Computed values

r2SCAN+rVV10 run on tetragonal KSrN4 (space group I4_1/amd), (100) facet finished: surface energy γ = 0.37 J/m2
r2SCAN meta-GGA run on rhombohedral Bi6RuO12 (space group R-3) finished: volume per atom = 15.0 Å^3/atom
r2SCAN+rVV10 run on rhombohedral Ge3Te4 (space group R-3m) finished: volume per atom = 27.2 Å^3/atom
HSE06 hybrid DFT run on monoclinic Cu3Ga3Te4Se2 (space group C2) finished: calculated minimum vertical gap between the valence and conduction bands = 1.31 eV
strained cells' stresses (r2SCAN) run on trigonal ordered AgIn0.5Al0.5O2 (space group P-3m1) finished: longitudinal modulus used as AMSET input = 196 GPa
r2SCAN meta-GGA run on orthorhombic Hf3PtN (space group Pnma) finished: net spin moment = 0.00 μ_B/atom
phonons alone in PBEsol, at 300 K run on monoclinic LaZnC (space group C2/m) finished: electron λ_mfp(300 K) = 2.6 nm
r2SCAN+U run on monoclinic BaMnGaF7 (space group C2/c) finished: bulk modulus B = 71 GPa
r2SCAN+U run on rhombohedral NiSn(BO3)2 (space group R-3) finished: density ρ = 5.17 g/cm³, ΔE vs. competing phases = -30 meV/atom
linear response in r2SCAN run on trigonal Ti6CO2 (space group P-31m) finished: λ = 0.96
Boltzmann equation in r2SCAN+U, with Cr's mass set to 27 run on CuCr2O4 (space group I41/amd), temperature: 300, grain: 50, mass of: Cr, mass: 27.0 (remark: without scattering by spins) finished: b-axis lattice thermal conductivity κ_l at room temperature from Boltzmann transport theory in r2SCAN+U, with one element assigned a different mass = 6.62 W/(m K), r²SCAN+U Boltzmann transport lattice thermal conductivity κ_lat along c at room temperature with one element assigned a different mass = 6.40 W/(m K), directionally averaged κ_L (300 K, 50 nm grains, r²SCAN+U phonon BTE, one element's mass modified) = 4.05 W/(m K)
PBEsol, with independent particles run on orthorhombic Tm3Fe2Ge3 (space group Cmcm), gap: HSE06, wavelength: 365, period: 100, width: 30, height: 150 finished: index of refraction of the film at 365 nm = 2.47, thin-film extinction coefficient (k) at λ = 365 nm = 2.22
r2SCAN meta-GGA run on Ta2B (space group I4/mcm) finished: spin polarization of the current (negative for minority spin) = 0.00 %, smallest unscreened plasma frequency for any polarisation direction = 3.68 eV, maximum plasma frequency over all directions = 6.03 eV, product of bulk resistivity and electron mean free path = 12.4 10⁻¹⁶ Ω m², resistivity times electron mean free path along the axis where the product is smallest = 7.6 10⁻¹⁶ Ω m², product of bulk resistivity and mean free path along the least favourable axis = 18.3 10⁻¹⁶ Ω m²
r2SCAN with independent particles and HSE06's gap, at 589 nm run on calcite-type InBO3 (space group R-3c), gap: HSE06, wavelength: 589, thickness: 500 finished: refractive index at 589 nm (for photon energies below the direct gap) = 1.809, double refraction at 589 nm (if that is longer than the direct-gap wavelength) = 0.082
r2SCAN meta-GGA run on Sc2Ti2O7 (space group C2/c), (221) surface finished: surface energy γ = 0.94 J/m2
r2SCAN+rVV10 run on SrPtGe (space group P213) finished: volume per atom = 23.9 Å^3/atom